DFT results

- gaseous As(NHMe)3, name: tris(methylamino)arsine: ωB97M-V without VV10//ωB97X-D3(BJ) (remark: not checked against measurements) mean static electronic polarisability 14.5 Å³
- α-gallium(III) nitride, Pt at an interstitial site (Pt$_{i}$), charge +1, spin 1/2, about C1 symmetry, nucleus: N with 3 Ga at 1.90 to 2.05 Å and 1 Pt at 1.97 Å, 1.97 Å from the atom with the most spin: r2SCAN on HSE06 geometries ¹⁴N NQCC -1.31 MHz, net spin within the atom's Voronoi cell 0.241 electrons